[r²SCAN+rVV10] amorphous SiO2 with 4.1 OH per nm², band of the symmetric C-H stretch of CH3 bonded to O (the higher in wavenumber of 2 such; one mode per cell) at the reacting site after the step O-H* + O-Hf(OMe)3* → (O)2Hf(OMe)2* + MeOH (earlier: Hf(OMe)4 monomer binds at O-H and loses OMe as MeOH), 1.5 nm² cell (remark: not checked against measurements; one small patch, and a learned potential made the glass; the product may have lower forms): IIR per cell (E ⊥ surface) = 44 km/mol
[rev-vdW-DF2] (111)-oriented silicon with hydrogen surface termination outside the reaction site, band of the rock of SiH3 bonded to Si (mixed with the motion of the slab's own bonds; 4 modes per cell) at the reacting site after the step Si2H6(g) → SiH3* + SiH3* (at two neighbouring top atoms (bare Si and bare Si)), 1.2 nm² supercell (remark: not checked against measurements; the product may have lower forms): IIR per cell (E ⊥ surface) = 0.0 km/mol